| Crystal | Symmetry | Method | Volume [A^3/atom] |
|---|---|---|---|
| Nd$_{3}$PmPa$_{4}$O$_{16}$ | P$\bar{4}$m2, tetragonal | r²SCAN | 13.6 |
| Na$_{9}$O$_{3}$(PO$_{4}$) | I4/m, tetragonal | r²SCAN | 13.5 |